Computed values

crystal, system, theory, remark, thermodynamic charge transition level ε(0/-1) referenced to the In0.5Ga0.5As valence band maximum [eV]
"As dangling bond (backed by one As, one Ga and one In) with added F near the interface of Al2O3 on As-terminated In0.5Ga0.5As(001)", "d = 0.9 Å into In0.5Ga0.5As, interface 1: upper As-term. In0.5Ga0.5As(001)/Al2O3", HSE06, one site in one model; one charge is only metastable; a lower structure may be missing; the passivant doesn't stay bonded at the defect; the defect moves or rebonds away from this site; this method missed its lab check, -0.14